Simulation summary

In₄Ni₂Mg (space group #166) was studied in PBEsol (remark: without LO-TO splitting), where its highest phonon wavenumber at q = 0 (without LO–TO splitting) equals 264 cm⁻¹.

Within PET-MAD-S 1.6+D3(BJ) (machine-learned potential), Bi₂Sb₂S₃Te₃ (space group #10) (remark: without LO-TO splitting) is found to have a highest phonon wavenumber at q = 0 (without LO–TO splitting) of 245 cm⁻¹.

Within PBEsol, Sn₃Ag₈ (space group #12) (remark: without LO-TO splitting) is found to have a highest phonon wavenumber at q = 0 (without LO–TO splitting) of 146 cm⁻¹.

SnMgNa₂Se₄ (space group #82) was studied in r²SCAN (remark: without LO-TO splitting), where its highest phonon wavenumber at q = 0 (without LO–TO splitting) equals 296 cm⁻¹.

Sr4ZnIn3 (space group P4/mmm) was studied in MACE-MPA-0 (machine-learned potential) (remark: without LO-TO splitting), where its highest phonon wavenumber at q = 0 (without LO–TO splitting) equals 107 cm⁻¹.

Within PET-MAD-S 1.6 (machine-learned potential), PtHf₆Se₂ (space group #189) (remark: without LO-TO splitting) is found to have a highest phonon wavenumber at q = 0 (without LO–TO splitting) of 180 cm⁻¹.

FeNb₈ (space group #69) was studied in MEAM (force field) (remark: without LO-TO splitting), where its highest phonon wavenumber at q = 0 (without LO–TO splitting) equals 184 cm⁻¹.

Within PBEsol, SrRh2SiAs (space group I4mm) (remark: without LO-TO splitting) is found to have a highest phonon wavenumber at q = 0 (without LO–TO splitting) of 340 cm⁻¹.

Within rVV10, GaIn₅Se₃S₃ (space group #8) (remark: without LO-TO splitting) is found to have a highest phonon wavenumber at q = 0 (without LO–TO splitting) of 282 cm⁻¹.

Within MACE-MPA-0 (machine-learned potential), Y₆As₅Bi (space group #12) (remark: without LO-TO splitting) is found to have a highest phonon wavenumber at q = 0 (without LO–TO splitting) of 196 cm⁻¹.

Within PET-MAD-S 1.6 (machine-learned potential), MgHgTe2 (space group Pmn21) (remark: without LO-TO splitting) is found to have a highest phonon wavenumber at q = 0 (without LO–TO splitting) of 265 cm⁻¹.

Within MACE-MPA-0 (machine-learned potential), AlGa₃P₃Sb (space group #160) (remark: without LO-TO splitting) is found to have a highest phonon wavenumber at q = 0 (without LO–TO splitting) of 412 cm⁻¹.